one-shot HSE06 on r2SCAN+rVV10 orbitals and geometries run on free-standing (-111) slab of monoclinic (P21/c) HfO₂ with 4 cation layers, before adsorption (remark: not checked against measurements; the k-mesh can miss a band edge) finished: VBM depth below the mean vacuum level of the two faces = 7.59 eV, electron affinity averaged over both surfaces = 2.09 eV, computed VBM–CBM gap (counting any surface states) = 5.50 eV
HSE06 on r2SCAN+rVV10 geometries run on free-standing (-111) slab of monoclinic (P21/c) ZrO₂ with 3 cation layers, lateral cell dimensions optimized, as-cut areas used, no adsorbates (remark: not checked against measurements; the k-mesh can miss a band edge) finished: VBM depth below the mean vacuum level of the two faces = 7.63 eV, electron affinity averaged over both surfaces = 2.47 eV, computed VBM–CBM gap (counting any surface states) = 5.16 eV
HSE06 on r2SCAN+rVV10 geometries run on T-phase (P42/nmc) Hf₀.₅Zr₀.₅O₂ (110) film with 6 layers of metal ions and vacuum on both sides, indexed using lattice parameters 3.6, 3.6 and 5.2 Å, Hf planes alternating with Zr planes, 1 O-to-NH exchange(s) per 26 Å² on each of the two surfaces (remark: this method missed its lab check; it may have no barrier to the lower form; sensitive to the arrangement of H; only metastable; the k-mesh can miss a band edge) finished: bulk-referenced ionization potential (average of the two surfaces) = 7.71 eV
r2SCAN+rVV10 run on 6-cation-layer free-standing (100) slab of NaCl-type MgO (Fm-3m), before adsorption (remark: the same calculation in HSE06 missed its lab check; the k-mesh can miss a band edge) finished: bulk-referenced ionization potential (average of the two surfaces) = 5.46 eV
HSE06 on r2SCAN+rVV10 geometries run on free-standing (100) film of 4 cation layers cut from body-centred tetragonal (P42/mnm) GaN, indices in the a, b, c = 5.5, 5.5, 3.2 Å setting, adsorbate-free (remark: not checked against measurements; the k-mesh can miss a band edge) finished: VBM depth below the mean vacuum level of the two faces = 6.23 eV, electron affinity averaged over both surfaces = 3.11 eV, computed VBM–CBM gap (counting any surface states) = 3.12 eV
one-shot HSE06 on r2SCAN+rVV10 orbitals and geometries run on a free-standing (0001) film of 8 cation layers cut from α (corundum, R-3c) Al2O3, indexed on a 4.8 × 4.8 × 13.0 Å cell, bare (remark: this method missed its lab check; the k-mesh can miss a band edge) finished: bulk-referenced ionization potential (average of the two surfaces) = 7.58 eV
r2SCAN+rVV10 run on free-standing (110) film of 16 cation layers cut from zinc blende (F-43m) AlN, indices in the a, b, c = 4.4, 4.4, 4.4 Å setting, adsorbate-free (remark: the same calculation in HSE06 missed its lab check; the k-mesh can miss a band edge) finished: bulk-referenced ionization potential (average of the two surfaces) = 6.44 eV
one-shot HSE06 on r2SCAN+rVV10 orbitals and geometries run on a free-standing (100) film of 6 cation layers cut from brookite (Pbca) TiO2, indexed on a 9.2 × 5.4 × 5.1 Å cell, with 1 × (O replaced by 2 Cl) on each face per 28 Å² cell (remark: this method missed its lab check; the k-mesh can miss a band edge) finished: bulk-referenced ionization potential (average of the two surfaces) = 9.30 eV